Task: estimate the rev-vdW-DF2//r2SCAN+rVV10 result for the reaction OH* + Si(nBu)(OH)3 → C4H11O3Si* + H2O (Si(nBu)(OH)3 = butyltrihydroxysilane) on amorphous SiO2 with 4.1 OH per nm² (1.45 nm² cell) (remark: r2SCAN+rVV10 missed its lab check on barriers; one patch of a glass that a learned potential made; the reference surface relaxed to a lower form; the slab has a lower form).
Answer: transition-state energy (relative to the separated reactants) 0.01 eV

Q: What does r2SCAN+rVV10 give for the reaction HfCp(NMe2)3 → C11H22HfN3* + H* (by C-H scission; HfCp(NMe2)3 = (cyclopentadienyl)tris(dimethylamido)hafnium) at a full inhibitor layer of benzenethiol (bound by PhSH → C6H5* + S* + ½ H2; 1.9 per nm²), less one molecule per cell, on Ru(0001) (clean surface) (in-plane cell area 1.57 nm²) (remark: not checked against measurements)?
A: The transition-state energy (relative to the separated reactants) is -1.47 eV, the activation barrier (from the adsorbed state) is 0.70 eV, the shift of the transition-state energy by the inhibitor (inhibited less uninhibited surface, each at its best site) is 1.58 eV and the reaction energy (from the separated reactants to the adsorbed products) is -2.27 eV.